First-principles data

With N12, we obtain for a (110) film of KNa2Sb (about 8 Å thick, with Li for the outermost Na) an ionization energy of 3.1 eV.
With HSE06, we obtain for V substituting for Mo in MoNi5 (space group F-43m) (25% V) a N(E) within ~0.4 eV of E_F of 0.575 states/eV per atom.
With LDA, we obtain for Al2Ga2TeSeS2 (space group Cm, monoclinic) (remark: doubtful) a m_e* of 0.36 mₑ.
With r²SCAN, we obtain for Bi replacing Te in HgGa2Se2Te2 (space group C2, monoclinic) (1 out of 10) a theoretical largest gap near E_F of 0.752 eV and a theoretical ε(lowest unoccupied) − ε(highest occupied) of 0.000 eV.
With HSE06, we obtain for a neutral Zr vacancy in ZrIn3 (space group I4/mmm) (36-atom cell, In-rich) (remark: doubtful: it includes the strain energy of another functional's geometry) a formation energy of 0.5 eV.
With HSE06, we obtain for the Au2Ag8Zn(001) surface (space group C2/m, monoclinic) (12.3 Å thin film) a N(E) within ~0.2 eV of E_F of 0.234 states/eV per atom.
With WC, we obtain for K2PdTe2 (space group Cmc21, orthorhombic) (remark: doubtful: it includes the strain energy of another functional's geometry) a ΔE_f of -0.8 eV atom⁻¹.
With SevenNet-l3i5 (machine-learned potential), we obtain for Bi2As2Se3O4 (space group Amm2) a highest Γ-point phonon frequency of the simulation cell of 433.2 1/cm.
With PBEsol, we obtain for the CaY2Ru(110) surface (space group P4/mmm, tetragonal) (4.8 Å thin film) a vacuum work function of 3.2 eV.
With r²SCAN, we obtain for Br replacing S (site 1 of 3) in a sheet of Hf2Pt2S3Se5 (1 out of 9) a length of lattice vector a of 7.381 Å, a lattice constant b of 12.29 Å, a geometric thickness (center to center of the outermost atoms) of 3.218 Å, an average distance from the impurity site to the 3 nearest atoms of 2.744 Å and a ΔA_atom/A_atom of 0.726 %.
With r²SCAN+rVV10, we obtain for Ti12Al6C5N (space group P-31m) (remark: doubtful: it includes the strain energy of another functional's geometry) a ΔE_f of -0.9 eV atom⁻¹.
Calculations on a neutral vacancy on the Zn sublattice (8-fold site) in Sr3YZn4 (space group P4/mmm, tetragonal) (32-atom supercell, elemental reference states) with optPBE-vdW (remark: doubtful: it includes the strain energy of another functional's geometry) yield a formation energy of 0.8 eV.
With LDA, we obtain for Ge replacing B in NaBC (space group P-6m2, hexagonal) (1 out of 12) (remark: doubtful) a total magnetic moment per cell of 0.000 μB and a max. atomic spin moment m_s of 0.000 μB.
Calculations on BiSb3Si6S18 (space group P3) with HSE06 yield a volume per atom of 27 Å³/atom.
Calculations on the Na3Ba3PBi2(10-10) surface (space group P-62m, hexagonal) (21.7 Å thin film) with r²SCAN-L yield an electron affinity of 2.4 eV.
With r²SCAN-L, we obtain for hexagonal Ti3Sn (remark: doubtful: it includes the strain energy of another functional's geometry) a ΔE_f of -0.3 eV atom⁻¹.
With HSE06, we obtain for the NaAg2TlSe2(11-20) surface (space group P-3m1, trigonal) (8.9 Å thin film) a mean NN distance of 2.754 Å, a film thickness (nucleus to nucleus) of 6.875 Å and a separation of the closest pair of atoms of 2.589 Å.
With PBEsol+DMFT, we obtain for MoSTe (space group P3m1, trigonal) a largest long-lived d-shell local moment in the paramagnetic state of 0.076 μB and a largest equal-time local magnetic moment of any d shell of 1.770 μB.
With PET-OMat-S (machine-learned potential), we obtain for BaPdLiZn (space group R3m) a volume per atom of 25 Å³/atom.
Calculations on Cl replacing S (site 6 of 7) in W2V2S7Se (space group P3m1, trigonal) (1 out of 21) with r²SCAN+D3(BJ) yield a N(E) within ~0.4 eV of E_F of 0.194 states/eV per atom, a spin polarisation in the vicinity of the Fermi level of -59.04 %, a total magnetic moment per cell of 4.969 μB and a max. atomic spin moment m_s of 1.050 μB.
With r²SCAN+SOC, we obtain for P replacing B in MgRh2PtB (space group P4/mmm, tetragonal) (1 out of 8) (remark: doubtful: it includes the strain energy of another functional's geometry) an energy of substitution of 0.6 eV.
Calculations on the Pd4Al(001) surface (space group P213, cubic) (9.9 Å thin film) with r²SCAN yield a vacuum work function of 4.6 eV.
With PBEsol, we obtain for Zn replacing Cu in AgCuF6 (space group R-3, rhombohedral) (1 out of 4) (remark: doubtful: two programs disagree under PBEsol) a total magnetic moment per cell of 1 μB.
Calculations on La2PtGa (space group P21/m, monoclinic) with PBEsol yield a volume per atom of 26 Å³/atom.
Calculations on the Hf2NiGe2(010) surface (space group C2/m, monoclinic) (7.8 Å thin film) with HSE06 yield a N(E) within ~0.2 eV of E_F of 0.559 states/eV per atom.
Calculations on the HfZr2Rh3(001) surface (space group Immm, orthorhombic) (14.9 Å thin film) with r²SCAN yield a surface formation energy of 1.6 J/m².
Calculations on BaAl2Ti2O8 (space group P-3, trigonal) with HSE06 yield a theoretical largest gap near E_F of 6.567 eV and a theoretical ε(lowest unoccupied) − ε(highest occupied) of 6.567 eV.
With PBEsol, we obtain for a neutral Cu-on-Au antisite in GdAuCu4 (space group F-43m) (24-atom cell) an average outward displacement of the defect's nearest neighbors of -0.018 Å and a maximum host-atom displacement of 0.020 Å.
Calculations on Zn replacing Ni (site 1 of 2) in Pt5Ni3 (space group P4/mmm, tetragonal) (doped with 8.33% zinc) with PBEsol yield a N(E) within ~0.4 eV of E_F of 1.371 states/eV per atom, a spin polarisation in the vicinity of the Fermi level of -28.68 %, a total magnetic moment per cell of 12.53 μB and a max. atomic spin moment m_s of 0.732 μB.
With HISS, we obtain for Co replacing Fe in YFe2O4 (space group P2/m, monoclinic) (1 out of 8) a total magnetic moment per cell of 1 μB.
With DD-RSH-CAM, we obtain for Zn substituting for Ge in β-Ge3N4 (space group P63/m) (1 in 18) a theoretical largest gap near E_F of 1.335 eV, a theoretical ε(lowest unoccupied) − ε(highest occupied) of 0.000 eV, a total magnetic moment per cell of 2 μB and a max. atomic spin moment m_s of 0.668 μB.
Calculations on a neutral vacancy on the Ta sublattice in Ta2NbN3 (space group P63/mmc, hexagonal) (48-atom supercell, elemental reference states) with PET-OMat-S (machine-learned potential) yield a formation energy of 1.9 eV.